Computed values

Formula; Theory; Excess free volume [Å]; Area-specific resistance [fΩ m²]
Ru (10-13) GB with C_i (site 1) + V_Ru (tight site); r²SCAN; 0.792; 0.624
(10-12) GB in Ru with C occupying interstitial site 1 and O substituting for Ru at the expanded site; r²SCAN; 1.33; 1.115
Mo Σ11(332) GB co-doped with C (interstitial site 3 plus loose substitutional site) and S (tight substitutional site); r²SCAN; 1.57; 1.413
a Σ13(510) grain boundary in Cu with S for its tight atom; r²SCAN; 0.708; 0.441
Rh Σ9(221) GB co-doped interstitially with C at position 1, O at position 2 and S at position 3; r²SCAN; 1.43; 0.933
a Σ5(210) grain boundary in Rh with N for its tight atom; r²SCAN; 0.555; 0.458
Cu Σ13(320) GB with co-segregated C (interstitial site 1 and the loose substitutional site) and O (interstitial site 3); r²SCAN; 1.54; 1.804
Rh Σ9(221) grain boundary with a vacancy at the loose site; r²SCAN; 0.363; 0.439